DFT results

## Cs2Hg2GeI4 (I4/mmm)
r2SCAN+rVV10 results
average Bader volume per Cs atom: 37.1 Å³
average Bader volume per Hg atom: 34.1 Å³
average Bader volume per Ge atom: 19.4 Å³
average Bader volume per I atom: 46.1 Å³

## ZrAg3In (Cmcm)
r²SCAN results
Ag–Ag nearest-neighbor distance: 2.83 Å
nearest-neighbour Ag–In distance: 2.93 Å
nearest-neighbour Zr–Ag distance: 2.93 Å

## CoPt2Cu (R-3m)
r²SCAN results
absolute value of the nuclear quadrupole coupling constant of copper: 11.5 MHz
highest-frequency Cu NQR line: 5.75 MHz

## BaSrAg4 (Immm)
r²SCAN results
mean atomic volume: 28.2 Å3/atom

## Sr2AgIn3Sn4 (P-4m2)
r²SCAN results
4d orbital population per Ag atom (occupied states): 9.8
DOS-weighted average of E − E_F over occupied Ag 4d states: -4.96 eV
5s orbital population per In atom (occupied states): 1.2
DOS-weighted average of E − E_F over occupied In 5s states: -6.24 eV
5p orbital population per In atom (occupied states): 2.3
DOS-weighted average of E − E_F over occupied In 5p states: -3.75 eV

## Ti5Ta5Nb2 (P-1)
r²SCAN results
density of states at the Fermi level: 1.52 per eV per atom

## K3Ag (Fm-3m)
r²SCAN results
second-order elastic constant C11: 8.1 GPa
second-order elastic constant C12: 6.3 GPa
second-order elastic constant C44: 2.4 GPa

## Cs3Tb2Br9 (R-3c)
r2SCAN+rVV10 results
EFG V_zz (Cs): -1.71 ×10²¹ V/m²
cesium electric field gradient (EFG) asymmetry parameter: 0.16
absolute value of the nuclear quadrupole coupling constant of cesium: 0.142 MHz
highest-frequency Cs NQR line: 0.030 MHz

## Sb2As (C2/m)
r2SCAN+rVV10 results
nearest-neighbour Sb–As distance: 2.72 Å

## Yb2Tl (Pnma)
r²SCAN results
6p orbital population per Tl atom (occupied states): 2.3
DOS-weighted average of E − E_F over occupied Tl 6p states: -1.47 eV

## Ag4Se2S (C2/m)
r²SCAN results
average interband ε₂ between 800 and 2500 nm: 6.0

## Ba2RhAg (P21/m)
r²SCAN results
(ρλ)_max (worst transport axis): 107 ×10⁻¹⁶ Ω m²

## RhIrGe2 (P21/m)
r²SCAN results
calculated E_g: 0.00 eV

## CaSbO2At (Cmcm)
r²SCAN results
mean atomic volume: 21.5 Å3/atom

## La3Se2S (P-3m1)
r2SCAN+rVV10 results
formation enthalpy: -2.34 eV/atom

## La4ZnIn3 (P4/mmm)
r²SCAN results
5s orbital population per In atom (occupied states): 1.2
DOS-weighted average of E − E_F over occupied In 5s states: -5.25 eV
5p orbital population per In atom (occupied states): 2.0
DOS-weighted average of E − E_F over occupied In 5p states: -1.35 eV

## ordered CaHf0.5Zr0.5As2 (P2/m)
r²SCAN results
imaginary part of the interband dielectric function at 3 eV: 6.3
imaginary part of the interband dielectric function at 5 eV: 11

## SrAg7Al5 (Imm2)
r²SCAN results
EFG V_zz (Sr): 1.16 ×10²¹ V/m²
strontium electric field gradient (EFG) asymmetry parameter: 0.27
absolute value of the nuclear quadrupole coupling constant of strontium: 8.58 MHz
highest-frequency Sr NQR line: 1.42 MHz

## Sr6Ag2N (P21/c)
r²SCAN results
bare plasma frequency ω_pl: 2.18 eV
root-mean-square Fermi velocity: 3.34 ×10⁵ m/s
electrical resistivity times electron MFP: 36.8 ×10⁻¹⁶ Ω m²
ω_p,min: 2.04 eV
highest plasma frequency ω_p in any direction: 2.25 eV
ρ_0λ along the best axis: 34.8 ×10⁻¹⁶ Ω m²

## KV4O10 (Cmcm)
r2SCAN+U results
bare plasma frequency ω_pl: 0.93 eV
root-mean-square Fermi velocity: 1.80 ×10⁵ m/s
electrical resistivity times electron MFP: 105 ×10⁻¹⁶ Ω m²
ω_p,min: 0.01 eV
highest plasma frequency ω_p in any direction: 1.60 eV
ρ_0λ along the best axis: 35.5 ×10⁻¹⁶ Ω m²

## Yb3P6O6N8 (P-3)
r²SCAN results
mean atomic volume: 11.5 Å3/atom

## Cu2PdCl4 (I4/m)
r²SCAN results
DOS effective mass m_d* of the conduction band: 4.1 m0
CB effective density of states at 300 K: 2.1e+20 cm⁻³
splitting between the lowest and second-lowest conduction bands: 4.08 eV
hole effective mass m_p*: 7.0 m0
hole density-of-states effective mass: 13 m0
effective density of states at the valence band edge at 300 K: 1.2e+21 cm⁻³

## Ti2PdPt (P4/mmm)
r²SCAN results
CIE L*: 78
a*: 4
CIELAB b*: 5
C*_ab: 7

## TaCo4B2 (Cmmm)
r²SCAN results
B–B nearest-neighbor distance: 1.74 Å
nearest-neighbour Co–B distance: 2.11 Å
nearest-neighbour Ta–B distance: 2.53 Å